Simulation summary

Task: estimate the r2SCAN+U result for PuAg₂K₃Br₉ (space group C2/m).
Answer: magnitude of the Pu spin magnetic moment with spin-orbit coupling 4.22 μB and total spin mag. moment incl. SO coupling 3.89 μB per formula unit

Task: estimate the r2SCAN+rVV10 shifted to the HSE06 gap result for K3Ce3ThSe8 (space group R-3m).
Answer: RI (long-wavelength limit) 2.07, high-frequency dielectric constant 4.28, RI at 589 nm 2.14, static electronic birefringence 0.138, birefringence at 589 nm 0.161 and Vd 22

Q: What does r2SCAN shifted to the HSE06 gap with spin–orbit coupling give for BiAgY₄S₈ (space group R3m)?
A: The RI (long-wavelength limit) is 2.50, the high-frequency dielectric constant is 6.26, the RI at 589 nm is 2.73, the static electronic birefringence is 0.023, the birefringence at 589 nm is 0.038 and the absorption threshold for vertical transitions at α = 1 μm⁻¹ is 2.64 eV.

Q: What does r2SCAN meta-GGA give for ZrSc₃O₆ (space group P2₁/m)?
A: The single-crystal elastic constant C44 is 104 GPa, the single-crystal elastic constant C55 is 104 GPa, the single-crystal elastic constant C66 is 62.1 GPa, the single-crystal elastic constant C15 is 0.4 GPa, the single-crystal elastic constant C25 is -1.4 GPa and the single-crystal elastic constant C35 is -11.7 GPa.

Task: estimate the r2SCAN meta-GGA result for CaRh2In2 (space group P4/mbm).
Answer: average Bader charge of Ca 1.31 e, average Bader charge of Rh -0.94 e and average Bader charge of In 0.28 e

Task: estimate the r2SCAN meta-GGA result for Zn₂Ni₅Ti (space group I4/mmm).
Answer: average Bader charge of Ti 1.46 e, average Bader charge of Ni -0.37 e and average Bader charge of Zn 0.20 e

Task: estimate the HSE06 hybrid DFT result for Ca4AsS2Br (space group I4/mmm).
Answer: calculated Eg^dir 2.21 eV and calculated band gap with SOC 2.08 eV

Task: estimate the r2SCAN+rVV10 result for C8H8Br2 (space group P21/c).
Answer: single-crystal elastic constant C11 21.2 GPa, single-crystal elastic constant C12 7.9 GPa, single-crystal elastic constant C13 6.4 GPa, single-crystal elastic constant C22 17.8 GPa, single-crystal elastic constant C23 12.4 GPa and single-crystal elastic constant C33 17.9 GPa